Simulation summary

Compound & Space group & Case & Functional & Remark & Result \\
\hline
pristine TiN(100) & - & reaction Mo(PhEt)2 → C16H19Mo* + H* (by C-H scission, on the surface's metal atoms; Mo(PhEt)2 = bis(ethylbenzene)molybdenum) at a full inhibitor layer of butanethiol (bound by BuSH → C4H9S* + ½ H2; 5.6 per nm²), less one molecule per cell,, 1.78 nm² cell, gas at 10 Pa & transition-state theory on optB88-vdW//r2SCAN+rVV10 & not checked against measurements; a structure isn't fully relaxed; from a constrained structure, not a true saddle; its electronic state is in doubt; the final products' energy is unknown; the reference layer relaxed to a lower form; with estimated vibrations & log10 of the net rate per site in s⁻¹, ignoring competing reactions (150 °C) -31.4; log10 of the net rate per site in s⁻¹, ignoring competing reactions (250 °C) -25.7; log10 of the net rate per site in s⁻¹, ignoring competing reactions (350 °C) -21.9 \\
W(110)/amorphous Al₂O₃/W(110) stack & - & Al atom (bonded to 3 O at 1.76 to 2.05 Å and 2 W at 2.62 to 3.13 Å; 2.3 Å into the amorphous Al2O3 from the electrode's outer plane) in a stack & DFT-r2SCAN & one small model of the interface; the stack has a lower, rebuilt form & Bader charge of Al (ground state) 2.32 e; gain of electrons on the atom with a core hole (in the bands within about 1 eV of the Fermi level) 0.05 \\
amorphous SiO2 with 4.1 OH per nm² & - & etch step (*O)2SiCl2 + HF(g) → (*O)SiCl2F + *OH (HF breaking the Si-O back bond; once the site has reacted with 1 HCl), at the Si that starts bonded to O at 1.60, O at 1.61, Cl at 2.02 and Cl at 2.04 Å, whose 1.61 Å bond breaks, 1.45 nm² cell & HSE06-D3(BJ)//r2SCAN+rVV10 & r2SCAN+rVV10 missed its lab check on barriers; one patch of a glass that a learned potential made; one site of one small amorphous model; the surface is metastable, as it has a lower form & activation barrier (from the adsorbed state) 1.52 eV; transition-state energy (relative to the separated reactants) 0.90 eV; reverse barrier 1.50 eV \\
clean Si(001)-2×1 at an in-plane strain of +3.0% & - & reaction P (adatom) + Si (top layer) → P (top layer) + Si (adatom) (an adatom's exchange into the top layer), 2.51 nm² cell & HSE06-D3(BJ)//r2SCAN+rVV10 & not checked against measurements; a bare dimer is flat rather than buckled in some state; its electronic state is in doubt; on this stretched face a flat dimer may be lower & reaction energy -0.28 eV \\
gaseous RuO2H & - & name: hydridodioxoruthenium & ωB97M-V//ωB97X-D3(BJ) & not checked against measurements; unsure, as CCSD(T) disagrees & adiabatic ionization energy (the cation is rearranged) 8.67 eV \\
the gas-phase dissociative ionization e⁻ + SF5Cl → SF4Cl + F⁺ + 2 e⁻ & - & - & B2GP-PLYP-D3(BJ)//ωB97X-D3(BJ) & not checked against measurements & thermochemical threshold energy at 0 K 21.17 eV \\
gallium nitride (GaN) & - & H–H defect pair (Hᵢ–Hᵢ), charge 0, C3v symmetry, local vibrational mode: the 2nd highest of 3, mainly a rattling of the whole H2 molecule, 2-fold degenerate & DFT-r2SCAN & - & harmonic wavenumber 1174 cm-1; harmonic wavenumber (from the fewer displacements used to compare functionals) 1177 cm-1; harmonic wavenumber (D in place of H at both of the defect's H) 857 cm-1 \\
SiH₃-Cl + H₃O⁺(aq) (acid hydrolysis, Si–Cl cleavage) & - & 3 further explicit waters, etchant at 1 mol/L, associative path & DLPNO-CCSD(T)/CBS//B3LYP-D4 plus ωB97M-V/SMD solvation & this method missed its lab check; no saddle was found, so a constrained structure stands in for it; probably too high, as the hydronium must stay beside the bond & Gibbs energy of the first transition state relative to the separated reactants (Si-O forms, 25 °C) 53.0 kJ/mol \\
Al₂Sc & No. 227 & Sc–vacancy pair on the Al sublattice & DFT-PBEsol & the same calculation in r2SCAN missed its lab check on diffusion in compounds & migration barrier 0.97 eV; activation energy of diffusion, formation plus migration (stoichiometric crystal at 300 °C) 3.43 eV \\
AlAs & F-43m & Frank partial of vacancy type, Burgers vector 1/3⟨111⟩, line along ⟨110⟩, fault plane (111), lowest core structure found, dipole array with cores 17 Å apart & DFT-r2SCAN & not checked against measurements & smallest bond angle (at the As core) 76 degrees; largest bond angle (at the As core) 139 degrees; lowest change in an atom's Voronoi volume from the bulk (at the As core) -6.7 %; highest change in an atom's Voronoi volume from the bulk (at the As core) 17.5 % \\
Mo(110) (clean surface) & - & hexamethyldisilazane adsorbed, 1.12 nm² cell & r2SCAN+rVV10 & - & change in the cell's dipole moment on adsorption (positive if its positive end points outward) 0.85 e Å; change in work function on adsorption -1.41 eV; zero-point correction to the adsorption energy -0.03 eV; harmonic entropy of adsorption (250 °C, 1 bar) -220 J/(mol K) \\
amorphous In-Ga oxide (In:Ga = 1:1) & - & O atom (bonded to 3 In and 1 Ga at 1.85 to 2.55 Å), defect-free, quenched sample 1 & DFT-r2SCAN & such values missed their lab check; a learned potential made the glass & quadrupole coupling C_Q of ¹⁷O 2.67 MHz; field-gradient asymmetry η 0.63 \\
gas-phase dissociative ionization e⁻ + InMe2(OiPr) → InMe(OiPr) + CH3⁺ + 2 e⁻ & - & - & ωB97M-V//ωB97X-D3(BJ) & not checked against measurements & thermochemical threshold energy at 0 K 12.41 eV \\
C at the coincidence interface of Cu(111) with bcc Ta(110) & - & one solute atom per 0.78 nm², matched at 14:10 surface cells, rotated by 10.2°, Ta strained by 3.1% and -2.7% & DFT-PBEsol & the same calculation in r2SCAN missed its lab check; an idealized interface, with no sites tried inside the Ta; the conductor would break within itself first & Rice-Wang change in the work of separation per solute atom (negative if embrittling) (solute on the Ta fracture surface) -0.46 eV \\
the first transition state in the aqueous cleavage of the Si-Si bond of SiH2(OH)-SiH(SiH3)2 (a cluster model of silicon) by water & - & 3 further explicit waters, in pure water, direct path with no adduct; at this point: Si-O forms, Si-Si breaks and H transfer & ωB97M-V/SMD//B3LYP-D4 & - & Si-Si Wiberg bond order (bond to the leaving group) 0.38; intrinsic atomic orbital charge on the central Si 1.23 e; intrinsic atomic orbital charge on the leaving Si -0.34 e; Si-O Wiberg bond order (forming bond) 0.60 \\
rutile (titanium dioxide) & - & Cr interstitial (Crᵢ) & DFT-HSE06 & a lower state may be missing; this method missed its lab check on levels & emission width at 300 K (electron capture at charge +4) 0.64 eV \\
Pca2₁ HfO₂ with Al on 6.25% and Ta on 6.25% of the cation sites & - & stress-free, one quasi-random Hf28Al2Ta2O64 cell, uniform polarization reversal with the polar and spacer layers swapping roles & HSE06 on r2SCAN+rVV10 geometries & not checked against measurements; may be too low, as this method's own top may lie elsewhere & switching barrier 15.1 meV per formula unit \\
gas-phase dissociation ZnMeCl → ZnMe + Cl & - & - & CCSD(T)//ωB97X-D3(BJ) & not checked against measurements & bond dissociation energy at 0 K 4.75 eV \\
substitutional N on the Ti site 4.2 Å below the Si-terminated C49-TiSi₂(021) surface & - & axes a < c < b, N relaxes off the site & r2SCAN+rVV10 on rescaled rev-vdW-DF2 geometries & the same calculation in rev-vdW-DF2 missed its lab check on pure metals; the real surface would probably be partly covered by its own adatoms & substitution energy (N taken from gaseous NH3 minus 3/2 H2, Ti returned to solid Ti) 3.65 eV; segregation energy (from the like site 4.5 Å deep, negative if this site is favored) -0.35 eV \\
low-density amorphous InGaZnO₄ (5.53 g/cm³) & - & O atom (bonded to 1 Ga and 3 Zn; 3.14 Å from the defect) at an O vacancy holding one H (charge -1; as H on metal; the missing O was bonded to 1 Ga and 3 Zn; nearest metals Zn at 2.0 Å, Ga at 2.2 Å, Zn at 2.5 Å, Zn at 2.5 Å and Zn at 2.7 Å) & DFT-r2SCAN & not checked against measurements; a learned potential made the glass; it may ionize in a larger cell; metals trap two of the electrons, and in HSE06 such forms are almost never as stable as charge +1; without the cell's charged background, about 0.2 eV higher per unit of positive charge; with the core hole its sign may differ & initial-state O 1s binding-energy shift (relative to its element's mean in the defect-free film) -0.69 eV; initial-state O 1s binding-energy shift (relative to the same atom without the defect) 0.03 eV \\
rutile TiO2 with 1 Al for Ti and 1 Cl for O in 8 formula units & - & lowest arrangement found, stress-free, space group Cm, the ideal rutile cell's axes a ≤ b & PBEsol on r2SCAN+rVV10 geometries & not checked against measurements & mean Born effective charge of Al along a 3.60 e; mean Born effective charge of Al along b 3.60 e; mean Born effective charge of Al along c 3.96 e; mean Born effective charge of Ti along a 5.43 e; mean Born effective charge of Ti along b 5.43 e; mean Born effective charge of Ti along c 6.73 e \\
α-gallium oxide & No. 167 & Cr interstitial (Crᵢ) & r2SCAN with HSE06 band edges & a lower state may be missing; a further charge may be stable & lowest stable charge 1 e \\
gas-phase dissociative electron attachment e⁻ + CoCp(OH2) → Co(OH2)⁻ (as loosely held pieces) + Cp & - & - & ωB97M-V//ωB97X-D3(BJ) & not checked against measurements & thermochemical threshold energy at 0 K 2.48 eV \\
gas-phase ion-pair formation e⁻ + PMe2(NEt2) → PMe(NEt2)⁺ + CH3⁻ + e⁻ & - & - & B2GP-PLYP-D3(BJ)//ωB97X-D3(BJ) & not checked against measurements & thermochemical threshold energy at 0 K 8.87 eV \\
a free-standing (111) film of 5 cation layers cut from cubic P-43m HfO2 & - & at +3% biaxial strain, bare, held to its symmetry & LDA on r2SCAN+rVV10 geometries & not checked against measurements & energy of the equally strained crystal that it was cut from relative to the bulk monoclinic (P21/c) phase without strain 205.1 meV per cation \\
NbPd₂ & No. 71 & r2SCAN structure, axes a < b < c & DFT-PBEsol & - & ballistic conductance per area (across the (111) plane) 1.02 ×10¹⁵ S/m² \\
gas-phase ion-pair formation e⁻ + TaO(OMe) → Ta(OMe)⁺ + O⁻ + e⁻ & - & - & r2SCAN-D4//ωB97X-D3(BJ) & not checked against measurements; a ground state's spin is unsure & thermochemical threshold energy at 0 K 13.23 eV \\
polar Pca2₁ phase of Hf₀.₅Zr₀.₅O₂ with 6.25 cat.% Sc and compensating vacancies on 1.56% of O sites & - & (111) film at -1% biaxial strain, one quasi-random Hf15Zr15Sc2O63 cell, single domain, axis 1 the long one and 3 along the polarization as counted from fluorite & r2SCAN+rVV10 & not checked against measurements & piezoelectric constant d33,f of a clamped film (along its normal) -2.08 pm/V \\
B2 IrAl & No. 221 & (001) top surface, current along [100], single crystal with fully diffuse surfaces & r2SCAN + a Boltzmann size-effect model & not checked against measurements; its bulk resistivity comes from a calculation that missed its lab check & thin-film resistivity at 295 K (5 nm thick) 37.3 μΩ cm; thin-film resistivity at 295 K (10 nm thick) 21.4 μΩ cm; thin-film resistivity at 295 K (20 nm thick) 12.8 μΩ cm \\
bare Si(100), with buckled dimers (p(2×2)) & - & Al atom (in C4H10Al; bonded to 2 C, and to 2 Si of the surface) of reacted AlEt3 (split into C4H10Al (on Si) and C2H5 (on Si)), coverage 0.85 per nm² & r2SCAN ΔSCF on r2SCAN+rVV10 geometries & not checked against measurements; other products may be lower & core-level Al 2p3/2 binding-energy shift (relative to Al bonded to 3 C in gaseous AlEt3) -1.75 eV; initial-state part of the Al 2p3/2 shift (relative to Al bonded to 3 C in gaseous AlEt3) 0.77 eV; final-state (screening) part of the Al 2p3/2 shift (relative to Al bonded to 3 C in gaseous AlEt3) -2.52 eV \\
S substituting for Si at the coincidence interface of C54 TiSi2(001) with Ti-terminated TiN(111) & - & one solute atom per 1.38 nm², matched at 7:19 surface cells, rotated by 4.2°, TiN strained by -3.1% and -3.6%, with a the shortest axis and c the longest & DFT-PBEsol & the same calculation in r2SCAN missed its lab check; an idealized interface, with no sites tried inside the TiN; the host has moments that may be an artifact; the interface was relaxed in a higher electronic state; the conductor would break within itself first & Rice-Wang change in the work of separation per solute atom (negative if embrittling) (solute on the TiN fracture surface) -1.12 eV \\
bare W(110) & - & reaction Ta(NtBu)(NMe2)3 → C10H26N4Ta* + H* (by C-H scission; Ta(NtBu)(NMe2)3 = (tert-butylimido)tris(dimethylamido)tantalum) at a full inhibitor layer of (dimethylamino)trimethylsilane (bound by SiMe3(NMe2) → SiC5H14N* + ½ H2; 2.0 per nm²), 1.48 nm² cell, gas at 10 Pa & transition-state theory on optB88-vdW//r2SCAN+rVV10 & not checked against measurements; the inhibitors move aside, over an unknown barrier; with estimated vibrations & Arrhenius activation energy of the reaction from the adsorbed state (250 °C) 1.35 eV; log10 of the rate constant of the reaction from the adsorbed state in s⁻¹ (250 °C) -3.8; log10 of the reverse rate constant in s⁻¹ (250 °C) 2.6; log10 of the reaction probability per collision (250 °C) -15.3 \\